ωB97X-D3(BJ) run on NbHCl4 + H2 → NbH2Cl3 + HCl protolysis transition state in the gas phase, on the S = 0 spin surface finished: Nb···Cl separation in the bond undergoing cleavage = 2.68 angstrom, Nb-Cl Mayer bond order (breaking bond) = 0.50, length of the H-H bond being cleaved = 1.17 angstrom, breaking H···H Mayer bond order = 0.20, r_Nb–H (forming bond) = 1.80 angstrom, Mayer bond index for the forming Nb-H bond = 0.71
ωB97X-D3(BJ) run on gas-phase Nb(N(CH3)2)5 + HCl → Nb(N(CH3)2)4Cl + HN(CH3)2 finished: r_Nb–Cl (new bond in product 1) = 2.47 angstrom, Nb–Cl Mayer bond order in the first product (new bond) = 1.02, Hirshfeld atomic charge of niobium in product 1 = 0.82 e, H-N distance (new bond, second product) = 1.01 angstrom, H–N Mayer bond order in the second product (new bond) = 0.98